Crystal & Space group & Case & Functional & Remark & Result \\
\hline
hexagonal CaCu6Mg6 & P6/mmm & neutral antisite Ca on the Mg sublattice (14-fold site), vs. pure elements, 39 atoms/cell & r2SCAN & - & formation energy 0.29 eV \\
MgSe2 & C2/m & (100) surface, 9.2 Å film & HSE06 & - & computed smallest direct gap 0.625 eV \\
(1 1 0)-oriented tetragonal SSe4Sn5 surface & I4/mmm & d_slab = 11.8 Å & LDA & - & ionization energy 4.44 eV \\
hexagonal TeZn & P6422 & Pd incorporated on the Zn sublattice, site fraction 1/12 & PBEsol & doubtful & substitution energy 0.72 eV \\